First-principles data

* Al1 As1 Ga1 Sb1 (P3m1, no. 156), +3.6% shear, axes [1-100] and [0001]: DFT (PBEsol) (remark: without LO-TO splitting) highest zone-center phonon frequency 354 cm⁻¹
* In1 Te1, isolated sheet: DFT (PBE) (remark: without LO-TO splitting) highest zone-center phonon frequency 194 cm⁻¹
* NaCl-type LaAs, P = 3 GPa: DFT (PBEsol) (remark: without LO-TO splitting) highest zone-center phonon frequency 141 cm⁻¹
* TiWAl6 (P4/mmm), -1.6% biaxial strain in the (001) plane: EAM (force field) (remark: doubtful: it relaxed to a cell whose proportions differ from the given one's by over 8%; without LO-TO splitting) highest zone-center phonon frequency 292 cm⁻¹